Calculated properties

Q: What does DFT-r2SCAN give for Co at the Σ7 [-111] symmetric tilt boundary with a (321) boundary plane in bcc W (on the W site under the strongest compression, 1 solute/0.94 nm²) (remark: this method missed its lab check)?
A: The segregation energy from a substitutional site in bulk W (negative if bound) is -0.99 eV.